DFT results

## gaseous VCl3(NHtBu)⁻, triplet, anion of: (tert-butylamido)trichlorovanadium
B2GP-PLYP-D3(BJ)//ωB97X-D3(BJ) results
remark: the singlet is spin-contaminated, so the true gap is probably about twice this
E(singlet) − E(triplet): 0.57 eV